Simulation summary

TiSi₄C₅ (space group #119) by GFN1-xTB (tight binding) → effective mass of electrons 5.54 m_e
Mg₂TiO₄ (magnesium orthotitanate) (space group #91), -1.5% biaxial strain in the (001) plane by GGA-PBE → effective mass of electrons 3.53 m_e
KBiO₂ (space group #166) by LDA → effective mass of electrons 0.34 m_e
Sc₃In₂Al₃N₈ (space group #12), +1.12% shear strain between [100] and [010] by GGA-PBEsol (remark: doubtful: the differences between the cells may be largely numerical noise or rounding) → effective mass of electrons 0.54 m_e
Sr₂TiSnO₆ (space group #225), -2% biaxial strain in the (001) plane by GGA-PBEsol → effective mass of electrons 2.24 m_e
PbGeSSe (space group #160) by GGA-PBE → effective mass of electrons 0.23 m_e
SiGe (space group #8), -1% biaxial strain in the (010) plane by GGA-PBEsol → effective mass of electrons 0.26 m_e
Ta₃NbO₁₀ (space group #6), +2.4% biaxial strain in the (001) plane by r²SCAN (remark: doubtful) → effective mass of electrons 0.75 m_e
4H-silicon carbide (space group #186), +1.5% biaxial strain in the (0001) plane by PBE+D3 → effective mass of electrons 0.34 m_e [experiment: unstrained SiC (4H, P63mc): electron mass = 0.36 m_e (conductivity)]
Ga₅Al₃P₄As₄ (space group #160), +2% biaxial strain in the (10-10) plane, other dimensions held by GGA-PBEsol → effective mass of electrons 0.08 m_e
Ba₂Na₂CS (space group #187) by r²SCAN → effective mass of electrons 0.26 m_e
SnGeSe₂ (space group #31), +1.6% biaxial strain in the (010) plane, other dimensions held by rev-vdW-DF2 → effective mass of electrons 0.28 m_e
K₂GeF₆ (potassium hexafluorogermanate) (space group #164), +1.5% uniaxial strain along [0001], other dimensions held by GGA-PBEsol → effective mass of electrons 0.66 m_e
Sr₂PbZrO₆ (space group #123) by WC → effective mass of electrons 0.23 m_e
Al₂PAs (space group #160) by r²SCAN → effective mass of electrons 0.32 m_e
PbSbAsO₆ (space group #163) by LDA → effective mass of electrons 0.36 m_e